formula	space group	functional	remark	electron effective mass [m₀]
Y3InS6	R3	r²SCAN+rVV10+SOC	-	0.86
Ca3SbCl3	Pm-3m	MGGAC	-	0.49
LaAuOS	Cmme	vdW-DF2	-	1.19
Li2Be2PSb	P4mm	HLE17	-	0.69
Cs3LaLu2S6	Cm	HSE06	doubtful	0.53
Zn2AlGa3O8	R-3m	r2SCAN	-	0.29
In2SbGaAlAs5	Cm	r2SCAN	-	0.52
Sc3AuO6	P-1	r²SCAN+D3(BJ)	-	1.72